## a 5-atom Cu cluster on Ru(0001), with a full layer of H in fcc hollows, lowest form found, unreacted with the surface
r2SCAN+rVV10 results
remark: this method missed its lab check; rests on an intact structure that is metastable against reacting with the surface
adatom detachment energy (one atom, final state an isolated adatom): 0.67 eV
splitting energy into 3-atom + 2-atom adsorbed clusters: 0.68 eV

## adsorbed gold cluster of 6 atoms on graphene, minimum-energy configuration found, non-reacted with the surface
rev-vdW-DF2 results
remark: the same calculation in r2SCAN+rVV10 missed its lab check; a larger cell may hold a lower, longer shape
adatom detachment energy (one atom, final state an isolated adatom): 2.89 eV

## cluster of 3 Cu atoms on Mo(110) precovered with 0.5 ML of O at threefold sites in a (2×1) pattern, minimum-energy configuration found, non-reacted with the surface
RPBE results
remark: the same calculation in r2SCAN+rVV10 missed its lab check; rests on an intact structure that is metastable against reacting with the surface
adatom detachment energy (one atom, final state an isolated adatom): 0.35 eV

## adsorbed Ag cluster of size n = 5 on Ti(0001), minimum-energy configuration found, non-reacted with the surface
PBEsol results
remark: the same calculation in r2SCAN+rVV10 missed its lab check; a larger cell may hold a lower, longer shape; the program warned about an electronic state; the slab's magnetism may be an artefact
adatom detachment energy (one atom, final state an isolated adatom): 0.14 eV

## adsorbed Au cluster of size n = 5 on W(110), minimum-energy configuration found, non-reacted with the surface
RPBE results
remark: the same calculation in r2SCAN+rVV10 missed its lab check; a larger cell may hold a lower, longer shape
adatom detachment energy (one atom, final state an isolated adatom): -0.19 eV

## a 3-atom Pd cluster on monolayer h-BN, lowest form found, unreacted with the surface
rev-vdW-DF2 results
remark: the same calculation in r2SCAN+rVV10 missed its lab check; the program warned about an electronic state
adatom detachment energy (one atom, final state an isolated adatom): 1.22 eV

## 6-atom molybdenum nucleus on the surface of monolayer WS₂, minimum-energy configuration found, non-reacted with the surface
r2SCAN+rVV10 results
remark: this method missed its lab check; rests on an intact structure that is metastable against reacting with the surface
adatom detachment energy (one atom, final state an isolated adatom): 3.91 eV

## cluster of 4 tantalum atoms on an octahedrally coordinated (1T) HfS₂ monolayer, minimum-energy configuration found, non-reacted with the surface
r2SCAN+rVV10 results
remark: this method missed its lab check; a much lower form may have been missed; rests on an intact structure that is metastable against reacting with the surface
adatom detachment energy (one atom, final state an isolated adatom): 1.51 eV

## a 6-atom W cluster on a free monolayer of MoS2, with one top S in 16 missing, lowest form found, unreacted with the surface
rev-vdW-DF2 results
remark: the same calculation in r2SCAN+rVV10 missed its lab check; each separated part has a vacancy of its own; rests on an intact structure that is metastable against reacting with the surface
adatom detachment energy (one atom, final state an isolated adatom): 0.91 eV
splitting energy into 4-atom + 2-atom adsorbed clusters: 2.14 eV
splitting energy into 3-atom + 3-atom adsorbed clusters: 2.75 eV

## Ag_5 cluster on low-cristobalite SiO₂(101) with 4.9 single silanol groups per square nanometre, minimum-energy configuration found, non-reacted with the surface
PBEsol results
remark: the same calculation in r2SCAN+rVV10 missed its lab check; may include a change of the surface itself; the flat form isn't level
adatom detachment energy (one atom, final state an isolated adatom): 1.66 eV

## Sn6 cluster adsorbed on clean TiN(100), minimum-energy configuration found, non-reacted with the surface
RPBE results
remark: the same calculation in r2SCAN+rVV10 missed its lab check; a larger cell may hold a lower, longer shape; the program warned about an electronic state
adatom detachment energy (one atom, final state an isolated adatom): 0.26 eV

## cluster of 5 copper atoms on the otherwise adsorbate-free (110) face of rutile TiO₂, minimum-energy configuration found, non-reacted with the surface
rev-vdW-DF2 results
remark: the same calculation in r2SCAN+rVV10 missed its lab check; the program warned about an electronic state; depends on the slab's thickness
adatom detachment energy (one atom, final state an isolated adatom): 1.52 eV

## 4-atom Rh cluster on the bare α-MoO₃(010) surface, minimum-energy configuration found, non-reacted with the surface
r2SCAN+rVV10 results
remark: this method missed its lab check; may include a change of the surface itself; an atom lies within the surface
adatom detachment energy (one atom, final state an isolated adatom): 0.76 eV

## cluster of 6 molybdenum atoms on an octahedrally coordinated (1T) SnS₂ monolayer, minimum-energy configuration found, non-reacted with the surface
r2SCAN+rVV10 results
remark: this method missed its lab check; a much lower form may have been missed; a larger cell may hold a lower, longer shape; rests on an intact structure that is metastable against reacting with the surface
adatom detachment energy (one atom, final state an isolated adatom): 1.01 eV

## Mo6 cluster adsorbed on clean MgO(100), minimum-energy configuration found, non-reacted with the surface
rev-vdW-DF2 results
remark: the same calculation in r2SCAN+rVV10 missed its lab check; the program warned about an electronic state
adatom detachment energy (one atom, final state an isolated adatom): 4.71 eV

## adsorbed Mo cluster of size n = 6 on Ag(111), minimum-energy configuration found, non-reacted with the surface
r2SCAN+rVV10 results
remark: this method missed its lab check; rests on an intact structure that is metastable against reacting with the surface; the program warned about an electronic state
adatom detachment energy (one atom, final state an isolated adatom): 2.34 eV

## a 3-atom Pt cluster on bare cubic TaN(100), distorted, lowest form found, unreacted with the surface
r2SCAN+rVV10 results
remark: this method missed its lab check; rests on an intact structure that is metastable against reacting with the surface; the program warned about an electronic state; the slab's magnetism may be an artefact; a soft, vacancy-free slab, unlike the real crystal
adatom detachment energy (one atom, final state an isolated adatom): 1.06 eV

## a 4-atom Rh cluster on monolayer MoSe2, lowest form found, unreacted with the surface
rev-vdW-DF2 results
remark: the same calculation in r2SCAN+rVV10 missed its lab check; rests on an intact structure that is metastable against reacting with the surface
adatom detachment energy (one atom, final state an isolated adatom): 1.57 eV
splitting energy into 2-atom + 2-atom adsorbed clusters: 1.82 eV

## a 5-atom Mo cluster on Ir(111), lowest form found, unreacted with the surface
RPBE results
remark: the same calculation in r2SCAN+rVV10 missed its lab check; rests on an intact structure that is metastable against reacting with the surface
adatom detachment energy (one atom, final state an isolated adatom): 0.54 eV

## cluster of 4 copper atoms on an octahedrally coordinated (1T) PtSe₂ monolayer, minimum-energy configuration found, non-reacted with the surface
rev-vdW-DF2 results
remark: the same calculation in r2SCAN+rVV10 missed its lab check; rests on an intact structure that is metastable against reacting with the surface
adatom detachment energy (one atom, final state an isolated adatom): 0.81 eV

## Ag3 cluster adsorbed on clean ZrN(100), minimum-energy configuration found, non-reacted with the surface
r2SCAN+rVV10 results
remark: this method missed its lab check; the program warned about an electronic state
adatom detachment energy (one atom, final state an isolated adatom): 0.43 eV

## 4-atom Cu cluster on bare Si0.5Ge0.5(100), with buckled dimers (p(2×2)), minimum-energy configuration found, non-reacted with the surface
r2SCAN+rVV10 results
remark: this method missed its lab check; may include a change of the surface itself; an atom lies within the surface
adatom detachment energy (one atom, final state an isolated adatom): 0.57 eV

## a 5-atom Pd cluster on hydroxylated α-Al2O3(0001), with 15.3 bridging OH per nm², lowest form found, unreacted with the surface
PBEsol results
remark: the same calculation in r2SCAN+rVV10 missed its lab check; may include a change of the surface itself
adatom detachment energy (one atom, final state an isolated adatom): 1.53 eV

## Co4 cluster adsorbed on clean RuO₂(110), minimum-energy configuration found, non-reacted with the surface
RPBE results
remark: the same calculation in r2SCAN+rVV10 missed its lab check; rests on an intact structure that is metastable against reacting with the surface; the slab's magnetism may be an artefact
adatom detachment energy (one atom, final state an isolated adatom): 0.78 eV
splitting energy into 2-atom + 2-atom adsorbed clusters: 1.47 eV

## 5-atom Mn cluster on the bare m-HfO₂(1̄11) surface, minimum-energy configuration found, non-reacted with the surface
PBEsol results
remark: the same calculation in r2SCAN+rVV10 missed its lab check; rests on an intact structure that is metastable against reacting with the surface; the program warned about an electronic state
adatom detachment energy (one atom, final state an isolated adatom): 2.03 eV

## 4-atom Rh cluster on clean beta-phase Mo₂N(001), minimum-energy configuration found, non-reacted with the surface
RPBE results
remark: the same calculation in r2SCAN+rVV10 missed its lab check; rests on an intact structure that is metastable against reacting with the surface
adatom detachment energy (one atom, final state an isolated adatom): 0.21 eV
splitting energy into 2-atom + 2-atom adsorbed clusters: 1.23 eV

## 5-atom Cu cluster on the β-Si₃N₄(101̄0) surface with NH₂ and NH groups at 4.5 and 4.5 per nm², respectively, minimum-energy configuration found, non-reacted with the surface
rev-vdW-DF2 results
remark: the same calculation in r2SCAN+rVV10 missed its lab check; may include a change of the surface itself; an atom lies within the surface
adatom detachment energy (one atom, final state an isolated adatom): 1.23 eV